Calculated properties

| crystal | symmetry | system | functional | remark | calculated band gap [eV] | measured |
|---|---|---|---|---|---|---|
| hexagonal Pd$_{2}$PtNiGe$_{2}$ | P$\bar{6}$m2 | - | PBE | - | 0.0 | - |
| LuSi2NbO8 | I-4m2 | +1.2% biaxial strain in the (100) plane | PBEsol | - | 2.8 | - |
| monoclinic NaAu$_{3}$S$_{2}$ | C2/m | - | HSE06@PBE | - | 1.8 | - |
| 3C-carborundum | F$\bar{4}$3m | +1.5% biaxial strain in the (110) plane | GFN1-xTB (tight binding) | - | 1.9 | unstrained SiC (β, sphalerite, F-43m): band gap 2.3 eV (298 K) |
| tetragonal HfTiSe$_{4}$ | P$\bar{4}$m2 | - | PW91 | doubtful: the gap is so narrow that the bands may be crossed or inverted | 0.0 | - |
| Cd6P3As | R-3m | - | PBE+D3(BJ) | - | 0.0 | - |
| orthorhombic YFe$_{6}$Ga$_{6}$ | Immm | on the lattice of HfFe6Ga6 | PBE | - | 0.0 | - |
| tetragonal PbSiGe$_{2}$ | P$\bar{4}$m2 | on the lattice of SnSiGe2 | HSE06 | - | 0.0 | - |
| hexagonal LaRe$_{3}$Si$_{2}$ | P6/mmm | - | r2SCAN | - | 0.0 | - |
| δ-Ni$_{2}$Al$_{3}$ | P$\bar{3}$m1 | - | PW91 | - | 0.0 | - |
| tetragonal scandium orthotantalate | I$\bar{4}$m2 | - | WC | - | 2.7 | - |
| Cd3In2GeO8 | Cm | -0.5% biaxial strain in the (001) plane | PBE+D3 | - | 0.4 | - |
| trigonal Mg$_{3}$H$_{4}$Se$_{5}$ | P$\bar{3}$m1 | at 2 GPa | LDA | - | 2.2 | - |
| orthorhombic Si$_{4}$CGe$_{3}$ | Amm2 | +3% uniaxial strain along [100] | GFN1-xTB (tight binding) | - | 0.0 | - |
| trigonal Sc$_{2}$Ge$_{2}$Se$_{2}$S$_{3}$ | P3m1 | - | HSE06 | - | 1.3 | - |
| SnGe2Te3 | P-3m1 | - | HSEsol | - | 0.3 | - |